[r2SCAN] La2RuSr in R3m, #160: unscreened free-electron (Drude) plasma energy = 2.02 eV, unscreened plasma energy (minimum over polarisation directions) = 1.94 eV, lowest plasmon frequency = 9.46 eV, solar absorptivity of the opaque material = 47 %, T_lum (film thickness 10 nm) = 27 %, width of the hyperbolic frequency range = 0.00 eV
[r2SCAN] Ba3In2Sn9 in Immm, #71: unscreened free-electron (Drude) plasma energy = 3.63 eV, unscreened plasma energy (minimum over polarisation directions) = 2.68 eV, lowest plasmon frequency = 11.28 eV, quasi-static Q_LSPR (−ε1/ε2) at 633 nm = 0.48, solar absorptivity of the opaque material = 33 %, T_lum (film thickness 10 nm) = 21 %
[r2SCAN] CuN2Zr4 in Cmcm, #63: unscreened free-electron (Drude) plasma energy = 2.97 eV, unscreened plasma energy (minimum over polarisation directions) = 2.35 eV, lowest plasmon frequency = 15.93 eV, solar absorptivity of the opaque material = 47 %, T_lum (film thickness 10 nm) = 27 %, width of the hyperbolic frequency range = 0.00 eV
[r2SCAN] YPd5Ge in P4/mmm: unscreened free-electron (Drude) plasma energy = 3.88 eV, unscreened plasma energy (minimum over polarisation directions) = 3.59 eV, lowest plasmon frequency = 8.67 eV, threshold photon energy ħω_ib for interband absorption = 0.45 eV, solar absorptivity of the opaque material = 46 %, T_lum (film thickness 10 nm) = 17 %
[r2SCAN] ScPd9Al2 in P4/mmm: unscreened free-electron (Drude) plasma energy = 4.21 eV, unscreened plasma energy (minimum over polarisation directions) = 3.39 eV, solar absorptivity of the opaque material = 39 %, T_lum (film thickness 10 nm) = 15 %, width of the hyperbolic frequency range = 0.00 eV, mean interband ε″ (800–2500 nm) = 36
[r2SCAN] AgBa2Ga4Zn3 in P-4m2, #115: unscreened free-electron (Drude) plasma energy = 4.74 eV, unscreened plasma energy (minimum over polarisation directions) = 3.98 eV, lowest plasmon frequency = 10.91 eV, quasi-static Q_LSPR (−ε1/ε2) at 633 nm = 0.46, solar absorptivity of the opaque material = 37 %, T_lum (film thickness 10 nm) = 30 %
[r2SCAN] Zr4PtN2 in Cmcm: unscreened free-electron (Drude) plasma energy = 3.63 eV, unscreened plasma energy (minimum over polarisation directions) = 2.50 eV, lowest plasmon frequency = 15.28 eV, solar absorptivity of the opaque material = 44 %, T_lum (film thickness 10 nm) = 30 %, width of the hyperbolic frequency range = 0.00 eV
[r2SCAN] Ru5Si4W in P4/mmm, #123: unscreened free-electron (Drude) plasma energy = 5.41 eV, unscreened plasma energy (minimum over polarisation directions) = 3.69 eV, solar absorptivity of the opaque material = 46 %, T_lum (film thickness 10 nm) = 23 %, width of the hyperbolic frequency range = 0.03 eV, mean interband ε″ (800–2500 nm) = 16